Simulation summary

Crystal; Space group; Method; Result
In₂Ag₂Sr; I4/mmm; r²SCAN; Fermi-level density of states 0.46 per eV per atom
Ba₅Ge₂Si; I4/mcm; r²SCAN; "absorptive part of the interband relative permittivity at 0.5 eV 7.8; absorptive part of the interband relative permittivity at 0.75 eV 11; absorptive part of the interband relative permittivity at 1 eV 15; absorptive part of the interband relative permittivity at 1.25 eV 12; absorptive part of the interband relative permittivity at 1.5 eV 13; absorptive part of the interband relative permittivity at 2 eV 15"
Mg2MnF6; P-31m; r²SCAN+U; "electric field gradient (EFG) V_zz at magnesium nuclei 0.53 ×10²¹ V/m²; Mg quadrupolar asymmetry parameter η_Q 0.00; magnitude of the Mg quadrupole coupling constant 2.56 MHz; highest ν_NQR(Mg) 0.767 MHz; electric field gradient (EFG) V_zz at manganese nuclei 0.25 ×10²¹ V/m²; Mn quadrupolar asymmetry parameter η_Q 0.00"
Cs2PdNp3O12; R-3m; r²SCAN shifted to the HSE06 gap; "refractive index at 589 nm (E ⊥ c) 2.31; c-axis refractive index at 589 nm 2.46"